Calculated properties

Calculations on an ordered alloy with Mn on 1 of 8 Al sites in aluminum nitride (P6<sub>3</sub>mc, No. 186) (wurtzite structure, neutral Al7MnN8 cell of symmetry P3m1, in shear on (10-10) along [-12-10], other stresses relaxed) with DFT (r2SCAN) yield a magnetic moment (per 16-atom cell, at 0% shear strain) of 4 μB, a magnetic moment (per 16-atom cell, at 1.4% shear strain) of 4 μB, a magnetic moment (per 16-atom cell, at 3.5% shear strain) of 4 μB, a magnetic moment (per 16-atom cell, at 7% shear strain) of 4 μB, a magnetic moment (per 16-atom cell, at 10.5% shear strain) of 4 μB and a magnetic moment (per 16-atom cell, at 14% shear strain) of 4 μB.
Calculations on the reactant complex of the gas-phase oxidative addition Mo(CH2CHCH2)Cp(CO) + CH3OH → MoH(CH2CHCH2)(CH3O)Cp(CO) (singlet) with ωB97M-V//ωB97X-D3(BJ) (remark: not checked against measurements) yield an enthalpy at 298 K relative to the separated reactants of -86.5 kJ/mol.